DFT results

| formula | system | functional | remark | Em of the Si–vacancy complex on Rh sites, ∥ [-101] [eV] | Em of the Si–vacancy complex on Rh sites, ∥ [1-21] [eV] |
|---|---|---|---|---|---|
| Si diffusion along the coherent interface of Rh(111) with Ru(0001) | domain matching at 1:1 surface unit cells, 0° twist, Ru carrying strains of -0.6% and -0.6% | RPBE | the same calculation in r2SCAN missed its lab check; an idealized interface | 0.88 | 0.88 |